First-principles data

ordered Zr0.5Ti0.5Si2 [P21/m, #11], (010) surface plane, slab thickness = 5.4 Å / PET-MAD-S 1.6 (machine-learned potential) / surface energy per unit area: 1.83 J/m^2